Simulation summary

Crystal & Space group & System & Method & Result \\
\hline
rock-salt TaC & Fm-3m & - & optB88-vdW & density of states within about 0.2 eV of the Fermi level 0.318 states/eV per atom; mean Fermi velocity 9.495 10⁵ m/s \\
SnGeBi₄Se₈ & Cm, monoclinic & 2D sheet, 1-layer & MACE-MPA-0+D3(BJ) (machine-learned potential) & energy of formation -0.4 eV per atom \\
willemite-II Si₃N₄ & I4̄3d, cubic & C substitutional on N (C_N), 1 out of 16 & PBEsol & lattice constant a 6.483 Å; mean distance from the doped site to its 3 nearest neighbours 1.823 Å; change in volume per atom 1.185 % \\
LiPdGa2 & Fm-3m & neutral Li vacancy, 32-atom cell, from the pure elements & MACE-MPA-0 (machine-learned potential) & defect formation energy 0.5 eV \\
VCoNiSi₃ & R3m, rhombohedral & neutral vacant vanadium site (Va_V), 24-atom cell, chemical potentials of the pure elements & PET-OMat-S (machine-learned potential) & defect formation energy 2.0 eV \\
GaAlPSb(112̄0) surface & P3m1, trigonal & 8.2 Å thick film & HSE06 & calculated band gap 1.8 eV \\
Sn₃S₂Se & P3̄m1, trigonal & neutral Se self-interstitial (Seᵢ), 24-atom cell, chemical potentials of the pure elements & PET-OMAD-S (machine-learned potential) & defect formation energy 2.6 eV \\
wurtzite BN(101̄0) surface & - & 8.8 Å thick film & PET-MAD-S 1.6 (machine-learned potential) & surface energy 2.2 J/m² \\